With r2SCAN, we obtain for the Σ13 (510)[001] symmetric tilt grain boundary in CsCl-type RuAl (remark: not checked against measurements) an ideal work of separation of 3.94 J/m^2.
Calculations on PtSi(011) (Si termination, axes b < a < c) with an OH adlayer (slab area 1.58 × 10⁻¹⁴ cm² per cell) with r2SCAN+rVV10//rev-vdW-DF2 (remark: not checked against measurements; the surface itself rearranges; lies above a mixture of thinner and denser layers in rev-vdW-DF2) yield a ΔE$_{f}$ per adsorbate at 7.6 nm^-2 vs. H$_{2}$O(g) and H$_{2}$(g), mean of -1.32 eV and a ΔE$_{f}$ per adsorbate at 10.1 nm^-2 vs. H$_{2}$O(g) and H$_{2}$(g), mean of -1.11 eV.